Calculated properties

With HSE06 ΔSCF on r2SCAN+rVV10 geometries, we obtain for a Ni atom (in H3N2Ni; bonded to 2 N, and to 2 O of the surface) of the adsorbed product of the step O-Ni(acac)* + N2H4 → O-Ni(NHNH2)* + Hacac (earlier: Ni(acac)2 binds at O-H and loses acac as Hacac) on (101) face of alpha-cristobalite SiO<sub>2</sub> carrying 4.9 hydroxyls per square nanometre as single silanols (at a coverage of 0.61/nm²) (remark: its lab check passed, but had no case like this; its calibration, in a metal, may not carry over; the product may have lower forms; less sure, as electrons probably drifted into a level that the hole pulls down; functionals disagree widely; less sure for a transition metal in a compound) a Ni 2p3/2 binding energy (referenced to the vacuum level of the adsorbate-free surface, calibrated to one measured line) of 861.17 eV.

With optB88-vdW//rev-vdW-DF2, we obtain for the reaction HfH(cyclo[CCHCHCHCH])Cp(NH)Cl* → HfH(cyclo[CCHCHCHCH])(NH)Cl* + (Cp)* on Hf/N-terminated HfN(100) (remark: this method puts whole depositions too far uphill) a ΔE<sub>r</sub> (each adsorbed species calculated separately) of -0.02 eV.

With DFT-HSE06, we obtain for S on As's site next to interstitial H in CuAu-I ordered InGaAs2 (P-4m2) (an ordered alloy, in its lowest form at each charge) (remark: not checked against measurements) an algebraically smallest eigenvalue of P<sub>ij</sub>, the elastic dipole tensor, in the 0 charge state (positive if the crystal expands) of 0.0 eV, a second-largest principal component of the elastic dipole tensor for charge state 0 (positive if the defect expands the lattice) of 0.1 eV and a maximum eigenvalue of the elastic dipole tensor P<sub>ij</sub> for q = 0 (positive = expansive) of 5.4 eV.

With transition-state theory on PBEsol, we obtain for a single Zn adatom on Mo(100) (remark: the same calculation in r2SCAN+rVV10 missed its lab check on barriers) a surface-diffusion hop rate per path, lowest-barrier direction, 25 °C of 0.048 s⁻¹, a surface-diffusion hop rate per path, lowest-barrier direction, 100 °C of 31 s⁻¹, a surface-diffusion hop rate per path, lowest-barrier direction, 250 °C of 51000 s⁻¹ and a surface-diffusion hop rate per path, lowest-barrier direction, 400 °C of 3e+06 s⁻¹.

With r2SCAN with semicore states, we obtain for a Ga atom (bonded to 4 O at 1.85 to 1.96 Å) in non-crystalline In-Ga oxide of metal composition In:Ga = 2:1 (melt-quench model no. 8, without defects) (remark: such values missed their lab check; a learned potential made the glass) a ⁷¹Ga C_Q of 18.5 MHz.

With RPBE//r2SCAN+rVV10, we obtain for the reaction Ga(CH3)2* + H* → GaCH3* + CH4(g) (elimination from an adsorbed fragment; the group's CH3 leaves with the other site's H, and its Ga atom bonds to that site) at two bonded surface atoms (Si-Ga(CH3)2 and Si-H) on otherwise hydrogen-terminated Si(110) surface (lateral cell size 1.25 nm²) (remark: not checked against measurements) a reaction barrier of 2.00 eV and a reverse barrier from the adsorbed products of 1.35 eV.

With rev-vdW-DF2//r2SCAN+rVV10, we obtain for the removal of one surface atom as SrF2(g) on tetragonal SrTiO<sub>3</sub>(001) with TiO<sub>2</sub> termination, initially bare, after exchange of 9.9 O/nm², each for 2 F (A = 1.21 nm² per surface cell) (remark: not checked against measurements; a rebuilt layer, which a real surface needn't reach; an upper bound; the slab may be too thin) an energy cost of removal at the easiest site found, with any ligands abstracted from the surface of 4.34 eV.

With RPBE at r2SCAN's lattice, we obtain for Be on Ga's site next to Ca on Ga's site in beta-Ga2O3 (C2/m) (charge 0, at a 6-fold site of Ga and a 4-fold site of Ga, C1 symmetry) a mean separation of the defect's beryllium atom from 2 neighbouring oxygen atoms of 1.569 Å and a length of the defect's O-O bond of 1.521 Å.

Calculations on aqueous Si-N scission with the HF/H<sub>3</sub>O⁺ pair as the etchant (SiF<sub>3</sub>-NHBH<sub>2</sub> cluster for SiBN) (reactants plus 3 explicit H2O, preformed etchant complex conc. 1 M, associative mechanism) with DLPNO-CCSD(T)/CBS//B3LYP-D4 plus ωB97M-V/SMD solvation (remark: this method missed its lab check; ωB97M-V's Si-N barriers are far below those from measured etch rates) yield a Gibbs free energy barrier at 25 °C (largest rise from the reactants or any preceding minimum) of 58.7 kJ/mol and a log10(k<sub>Eyring</sub>/s⁻¹) per bond at 25 °C with 1 mol/L pre-associated etchant of 2.5.

Calculations on a freestanding 0.41 nm thick membrane with (10-11) surface orientation, made of vanadium disilicide (#180) (9-layer slab, Si-terminated on both sides, outermost Si–Si interlayer spacing 0.60 Å before relaxation, transport along [11-2-3] at 300 K) with RPBE on rescaled r2SCAN geometries (remark: not checked against measurements) yield a ballistic electrical conductance per unit transverse length of 1.17 G₀/nm, an area-specific ballistic conductance G<sub>bal</sub>/A of 0.219 ×10¹⁵ S/m², a ballistic G/A as a fraction of the bulk value of 0.489, a conductivity relative to bulk at the same constant relaxation time of 0.229 and a ratio of majority-spin to total ballistic conductance of 45 %.

With DFT-r2SCAN, we obtain for an O atom (bonded to 1 Ga and 3 Zn; to 1 Ga and 2 Zn without the defect; 3.42 Å from the defect) at an O vacancy holding one H (charge -1; as H on metal; the missing O was bonded to 1 Ga and 2 Zn; nearest metals Zn at 1.2 Å, Zn at 1.8 Å, Ga at 1.9 Å, Zn at 3.3 Å and Ga at 3.8 Å) in amorphous InGaZnO4 of low density (5.53 g/cm³) (remark: such values missed their lab check; a learned potential made the glass; it may ionize in a larger cell; metals trap two of the electrons, and in HSE06 such forms are almost never as stable as charge +1) a C_Q (e²qQ/h) of ¹⁷O of -2.30 MHz and an EFG tensor asymmetry of 0.37.

Calculations on vacancy-assisted Fe migration in tungsten carbide (#187) (substitutional on the C site, paired with V_C) with optB86b-vdW on r2SCAN geometries (remark: the same calculation in r2SCAN missed its lab check; an upper bound; a lower path may be missing) yield an extrinsic diffusion activation energy (fixed vacancy concentration) of 1.68 eV.